DFT results

| Crystal | System | Functional | Remark | Result |
|---|---|---|---|---|
| amorphous In-Ga oxide (In:Ga = 1:1) | O atom (bonded to 2 In and 1 Ga; 3.55 Å from the defect) at an O vacancy (charge 0; the missing O was bonded to 3 In and 1 Ga; nearest metals In at 1.7 Å, In at 2.0 Å, In at 2.4 Å, Ga at 2.4 Å and Ga at 3.4 Å) | r²SCAN | such values missed their lab check; a learned potential made the glass | nuclear quadrupole coupling constant C_Q of ¹⁷O 5.95 MHz; electric field gradient asymmetry parameter 0.12 |
| amorphous gallium zinc oxide with an atomic Ga:Zn ratio of 1:1 | O atom (bonded to 1 Ga and 2 Zn; 3.74 Å from the defect) at an O vacancy holding one H (charge +1; as H on metal; the missing O was bonded to 1 Ga and 2 Zn; nearest metals Zn at 1.6 Å, Zn at 1.9 Å, Ga at 2.8 Å, Ga at 3.2 Å and Ga at 3.4 Å) | LAK on r2SCAN geometries | such values missed their lab check; a learned potential made the glass; includes a lasting rearrangement of the glass | nuclear quadrupole coupling constant C_Q of ¹⁷O 3.96 MHz |
| amorphous Ga-Zn oxide (Ga:Zn = 1:2) | O atom (bonded to 1 Ga and 3 Zn; 3.93 Å from the defect) at interstitial H (charge -1; as H on metal; nearest metals Zn at 1.6 Å, Zn at 1.6 Å, Ga at 3.0 Å, Zn at 3.5 Å and Zn at 3.6 Å) | LAK on r2SCAN geometries | such values missed their lab check; a learned potential made the glass; usually not the lowest form at this charge; includes a lasting rearrangement of the glass | nuclear quadrupole coupling constant C_Q of ¹⁷O -1.61 MHz |
| amorphous phase of In-Ga-Zn-O with 2:3:1 cation stoichiometry | O atom (bonded to 3 In; 2.18 Å from the defect) at an O vacancy (charge +2; the missing O was bonded to 2 In, 1 Ga and 1 Zn; nearest metals In at 2.1 Å, Ga at 2.2 Å, In at 2.3 Å, Zn at 2.6 Å and In at 3.2 Å) | HSE06 on r2SCAN geometries | such values missed their lab check; a learned potential made the glass | nuclear quadrupole coupling constant C_Q of ¹⁷O 6.56 MHz |